Calculated properties

1. hexagonal La<sub>2</sub>RuIr<sub>3</sub> intermetallic in P6<sub>3</sub>/mmc, No. 194, (10-10) facet, 9.4 Å film: HSE computed energy band gap 0.00 eV
2. monoclinic PSiTe₂Y₄ in P2/m, no. 10, substitutional tin impurity at the silicon site, 1 out of 4: r2SCAN+SOC (remark: doubtful: it includes the strain energy of another functional's geometry) substitution energy E<sub>sub</sub> 0.43 eV
3. tetragonal Hg<sub>2</sub>SSe in I-42d, No. 122, neutral mercury vacancy (V<sub>Hg</sub>), 32-atom cell: HSE computed maximum bandgap in the neighbourhood of the Fermi energy 0.428 eV, computed HOMO-LUMO gap 0.000 eV
4. tetragonal Ba<sub>2</sub>Sc<sub>2</sub>Sb<sub>2</sub>P in I4/mmm, No. 139, (100) facet, 4.9 Å film: HSE mean density of states in a window of roughly ±0.2 eV centred on E<sub>F</sub> 0.757 states/eV per atom
5. trigonal Mg<sub>3</sub>ScZn<sub>8</sub> intermetallic in P3m1, No. 156, neutral scandium antisite on the zinc site (Sc<sub>Zn</sub>) (site 4 of 4), 36-atom cell: BEEF-vdW mean density of states in a window of roughly ±0.4 eV centred on E<sub>F</sub> 0.399 states/eV per atom
6. hexagonal Mg<sub>2</sub>RhAl<sub>3</sub> intermetallic in P6<sub>3</sub>/mmc, No. 194: HSE mean density of states in a window of roughly ±0.4 eV centred on E<sub>F</sub> 0.335 states/eV per atom
7. BaCaGeS₄ in P2₁/m: GW (G0W0 from r2SCAN) computed maximum bandgap in the neighbourhood of the Fermi energy 4.144 eV, computed HOMO-LUMO gap 4.144 eV
8. NbVO4 in Cmcm: PBEsol+SOC mean density of states in a window of roughly ±0.4 eV centred on E<sub>F</sub> 0.480 states/eV per atom, maximum local spin moment 1.764 Bohr magnetons, maximum on-site orbital magnetic moment (absolute value) 0.065 Bohr magnetons
9. Ta3Nb4C3N4 in P3m1, S substituting for N (site 3 of 4), 25% S: r²SCAN mean density of states in a window of roughly ±0.4 eV centred on E<sub>F</sub> 0.386 states/eV per atom
10. trigonal Pb<sub>4</sub>Sn<sub>2</sub>S<sub>3</sub>Te<sub>3</sub> in P3m1, No. 156, substitutional gallium on the tin site (Ga<sub>Sn</sub>) (next to 3 S and 3 Te), 1 in 6: r²SCAN substitution energy E<sub>sub</sub> 0.52 eV
11. α-dicobalt silicide, substitutional gold on the silicon site (Au<sub>Si</sub>), 1 in 8: SOGGA mean density of states in a window of roughly ±0.4 eV centred on E<sub>F</sub> 1.088 states/eV per atom, degree of spin polarisation around E<sub>F</sub> -28.88 %, total magnetization of the cell 9.901 Bohr magnetons, maximum local spin moment 1.130 Bohr magnetons
12. monoclinic HfTi<sub>2</sub>MoN<sub>4</sub> (hafnium titanium molybdenum nitride) in P2/m, No. 10: PET-OMat-S (machine-learned potential) bulk modulus 268 GPa